First-principles data

At the DFT (r2SCAN) level, Si substituting for Co at the coincidence interface of Si-terminated CoSi2(111) with Ti(0001) (one antisite per 0.86 nm² of interface, 7:12 surface-cell match, rotation angle 10.9°, Ti under -2.2% and -2.2% in-plane strain) (remark: not checked against measurements; an idealized interface, with no sites tried inside the Ti; the partner has distorted; the fracture surfaces are metastable; the host has moments that may be an artifact; the interface was relaxed in a higher electronic state; the conductor would break within itself first) shows a ΔE_seg^s, bulk CoSi2 substitutional site → CoSi2 fracture surface, antisite atom (negative if segregation is favored) of -1.45 eV.
According to DFT (r2SCAN), Cl substituting for Si at the coincidence interface of Si-terminated CoSi2(111) with Si-terminated 3C-SiC(111) (one solute atom per 1.10 nm², matched at 9:13 surface cells, rotated by 13.9°, SiC strained by 1.5% and 1.5%) (remark: not checked against measurements; an idealized interface, with no sites tried inside the SiC) has a free-surface segregation energy from a substitutional site in bulk CoSi2 (negative if bound), solute on the CoSi2 fracture surface of -3.65 eV.